α-molybdenum trioxide [Pnma, orthorhombic], Br substituting for O (BrO), Wyckoff position 4c, coordinated by 1 Mo at an average distance of 1.67 Å
functional: DFT-HSE06
remark: a lower state may be missing; the host's gap is unsure; this method missed its lab check
charge-state transition level (+1/0) referenced to the VBM: 2.43 eV
donor ionization energy (+1/0): 1.09 eV

Ge wet-etch step modeled by Ge-Ge cleavage of the GeH₂(GeH₃)-GeH₃ cluster with F⁻(aq), 2 extra explicit H2O, [etchant] = 1 M, direct route, no adduct
functional: PBE0-D3(BJ)/SMD//B3LYP-D4
remark: this method missed its lab check
reactant-complex free energy at 25 °C, referenced to the free reactants: 33.4 kJ mol⁻¹
free energy of the first intermediate with respect to the isolated reactants, bond cleaved and a new group attached to the central atom, 25 °C: 128.8 kJ mol⁻¹
Gibbs free energy of the second intermediate (bond cleaved, new group on the central atom) relative to the separated reactants at 25 °C: 129.4 kJ mol⁻¹
TS3 free energy referenced to the free reactants (H transfer, 25 °C): 146.1 kJ mol⁻¹
ΔG of the product complex vs. separated reactants (25 °C): 73.2 kJ mol⁻¹